Computed values

## a-SiO₂ with an OH site density of 4.1 sites/nm², reaction [CHO2]* + Ru(tmm)(CO)3 → [CHO2]Ru(tmm)(CO)2* + CO (Ru(tmm)(CO)3 = tricarbonyl(trimethylenemethane)ruthenium) at a full inhibitor layer of HCOOH (bound by HCOOH + OH* → CHO2* + H2O; 4.1 per nm²), 1.45 nm² periodic slab, gas held at 10 Pa
transition-state theory on ωB97M-V//r2SCAN+rVV10 results
remark: not checked against measurements; an unconfirmed saddle; one patch of a glass that a learned potential made; the slab has a lower form; with estimated vibrations
log10[k(250 °C)/s⁻¹] for the adsorbed precursor state reacting: -5.0